First-principles data

CaMg2Al2 (No. 139)
functional: HSE12s
DOS near E_F (about ±0.2 eV): 0.382 states/eV per atom

Mg3Zn3S5Se (P3m1)
functional: PBE0
calculated E_g: 3.64 eV

In3PAsSb (No. 8)
functional: PBEsol
formation energy: -0.12 eV/atom

Sc2FeRuIn2 (No. 38), uniaxial strain ε = +2.4% along [100]
functional: PBEsol
remark: without LO-TO splitting
highest-frequency Γ mode without LO–TO splitting: 280 1/cm

Ba3V2O8 (No. 166), -1.5% isotropic strain within the (0001) plane
functional: PBEsol
strain energy: 2.805 meV/atom
mean in-plane stress (negative in compression): -1.979 GPa

Zr3IrAu2Zn3 (No. 189)
functional: MACE-MPA-0 (machine-learned potential)
elastic stiffness c44: 48.40 GPa
Poisson's ratio (Hill): 0.350
polycrystalline longitudinal sound velocity: 3.938 km/s
aggregate shear-wave velocity V_S: 1.893 km/s
θ_D from the mean sound velocity: 242.4 K

ScPdCdZn (F-43m)
functional: LDA
DOS near E_F (about ±0.2 eV): 0.585 states/eV per atom
mean Fermi velocity ⟨v_F⟩: 5.482 10⁵ m/s

YFe2Si2 (No. 69)
functional: r²SCAN
DOS near E_F (about ±0.4 eV): 0.812 states/eV per atom
max. Γ phonon freq. (computed cell): 436.2 1/cm

CaPtPb2O6 (No. 65), at 7.5 gigapascals
functional: LDA
DOS near E_F (about ±0.2 eV): 0.183 states/eV per atom

BaCdS2O8 (R-3), on the lattice of BaMgS2O8
functional: SCAN+rVV10
calculated direct band gap: 5.804 eV

LiYRhSb (No. 216)
functional: PET-OMAD-S (machine-learned potential)
remark: without LO-TO splitting
highest-frequency Γ mode without LO–TO splitting: 335 1/cm

B4P3Sb (No. 156), uniaxial strain ε = +1% along [1-100]
functional: PBEsol+D3(BJ)
strain energy: 1.056 meV/atom
σ (uniaxial, tension positive): 2.685 GPa